Computed values

Q: What does transition-state theory on ωB97M-V//r2SCAN+rVV10 give for the reaction Ru(C5H5)* + H2 → RuH* + CpH on amorphous Si3N4 with 4.3 NH2 and 4.3 NH per nm², carrying the product of N-H* + RuCp2 → N-Ru(C5H5)* + CpH (1.16 nm² cell, gas at 10 Pa) (remark: not checked against measurements; from a constrained structure, not a true saddle; its edge-sharing tetrahedra may be unusually reactive; one patch of a glass that a learned potential made; the reference surface relaxed to a lower form; the slab has a lower form; the surface rearranged as it relaxed; with estimated vibrations)?
A: The log10 of the rate constant of the reaction from the adsorbed state in s⁻¹ (250 °C) is 4.0.

Task: estimate the transition-state theory on HSE06-D3(BJ)//r2SCAN+rVV10 result for the reaction O-H* + AlMe2(OiPr) → O-AlMe(OiPr)* + CH4 (AlMe2(OiPr) = isopropoxodimethylaluminium) on a-SiO$_2$ with an OH site density of 4.1 sites/nm² (1.45 nm² cell, gas at 10 Pa) (remark: r2SCAN+rVV10 missed its lab check on sticking probabilities; one patch of a glass that a learned potential made; the adsorbed and transition states count from slightly different forms of the surface; the slab has a lower form; with estimated vibrations).
Answer: log10 of the rate constant of the reaction from the adsorbed state in s⁻¹ (250 °C) 6.0

Task: estimate the transition-state theory on optB88-vdW//r2SCAN+rVV10 result for the reaction O-H* + Hf(MeCp)2Me2 → O-Hf(MeCp)Me2* + MeCpH (Hf(MeCp)2Me2 = dimethylbis(methylcyclopentadienyl)hafnium) on a-HfO$_2$ with an OH site density of 6.7 sites/nm² (1.19 nm² cell, gas at 10 Pa) (remark: r2SCAN+rVV10 missed its lab check on sticking probabilities; a lower path may exist; crowded by its periodic images; one patch of a glass that a learned potential made; with estimated vibrations).
Answer: log10 of the rate constant of the reaction from the adsorbed state in s⁻¹ (250 °C) -0.5

Q: What does transition-state theory on rev-vdW-DF2//r2SCAN+rVV10 give for the reaction [C5H7O2]* + Hf(NEtMe)4 → NEtMe* + [C5H7O2]Hf(NEtMe)3* (Hf(NEtMe)4 = tetrakis(ethylmethylamido)hafnium) at a full inhibitor layer of acetylacetone (enol) (bound by Hacac → C5H7O2* + ½ H2; 2.7 per nm²) on bare (110) face of tungsten (1.48 nm² cell, gas at 10 Pa) (remark: not checked against measurements; from a constrained structure, not a true saddle; with estimated vibrations)?
A: The log10 of the rate constant of the reaction from the adsorbed state in s⁻¹ (250 °C) is -38.1.

Task: estimate the transition-state theory on rev-vdW-DF2//r2SCAN+rVV10 result for the reaction O-[C3H9Si]* + AlMe3 → O-AlMe2* + [C3H9Si]Me (AlMe3 = trimethylaluminium) at a full inhibitor layer of (dimethylamino)trimethylsilane (bound by SiMe3(NMe2) + H* → SiC3H9* + C2H7N; 2.7 per nm²) on a-Al$_2$O$_3$ with an OH site density of 7.2 sites/nm² (1.11 nm² cell, gas at 10 Pa) (remark: not checked against measurements; one patch of a glass that a learned potential made; the slab has a lower form; with estimated vibrations).
Answer: log10 of the rate constant of the reaction from the adsorbed state in s⁻¹ (250 °C) -0.3

Q: What does transition-state theory on optB88-vdW//r2SCAN+rVV10 give for the reaction [C2H3O2]* + MoCl5 → Cl* + [C2H3O2]MoCl4* at a full inhibitor layer of acetic acid (bound by AcOH → C2H3O2* + ½ H2; 7.6 per nm²) on bare (0001) face of ruthenium (1.57 nm² cell, gas at 10 Pa) (remark: not checked against measurements; each molecule is taken to wait as the bound ion; the adsorbed precursor is ionized, so this holds only at about one per cell; with estimated vibrations)?
A: The log10 of the rate constant of the reaction from the adsorbed state in s⁻¹ (400 °C) is -6.9.